We ran transition-state theory on r2SCAN+rVV10 on the reaction [C5HF6O2]* + HfCp(NMe2)3 → NMe2* + [C5HF6O2]Hf(C5H5)(NMe2)2 (HfCp(NMe2)3 = (cyclopentadienyl)tris(dimethylamido)hafnium) at a full inhibitor layer of hexafluoroacetylacetone (enol) (bound by Hhfac + NH2* → C5HO2F6* + NH3; 1.7 per nm²) on NH2/NH-terminated amorphous Si3N4 (4.3 NH2/nm², 4.3 NH/nm²) (1.16 nm² cell, gas at 10 Pa) (remark: not checked against measurements; a higher saddle may lie on the way; its edge-sharing tetrahedra may be unusually reactive; one patch of a glass that a learned potential made; the slab has a lower form; with estimated vibrations) and found that its log10 of the prefactor of the reaction from the adsorbed state in s⁻¹ at 250 °C is 11.0 and its log10 of the first-order rate constant for reaction of the adsorbed species, in s⁻¹, at 250 °C is -17.9. We ran transition-state theory on r2SCAN+rVV10 on the reaction [C2H4S2]H* + Ru(EtCp)2 → [C2H4S2]Ru(EtCp)* + EtCpH (Ru(EtCp)2 = bis(ethylcyclopentadienyl)ruthenium) at a full inhibitor layer of 1,2-ethanedithiol (bound by ethanedithiol → C2H5S2* + ½ H2; 3.2 per nm²) on clean Ru(0001) (1.57 nm² cell, gas at 10 Pa) (remark: not checked against measurements; with estimated vibrations) and found that its log10 of the prefactor of the reaction from the adsorbed state in s⁻¹ at 250 °C is 12.8 and its log10 of the first-order rate constant for reaction of the adsorbed species, in s⁻¹, at 250 °C is -4.8.